Simulation summary

We ran r²SCAN on r²SCAN+rVV10 geometries on a surface Mo atom (bonded to 2 O and 10 Mo, and to F of the adsorbate; 1.1 Å below the adsorbate-free surface's top heavy atom; one of 2 alike) beside reacted XeF2 (split into Xe (with no bond to the surface) and 2 × F (on Mo)) on half-monolayer (2×1) phase of O in triply coordinated sites on Mo(110) (coverage 0.89 per nm²) (remark: other products may be lower) and found that its Mo Bader charge (ground state) is 0.77 e and its QTAIM charge of Mo in the presence of the core hole, including the hole's charge is 0.31 e.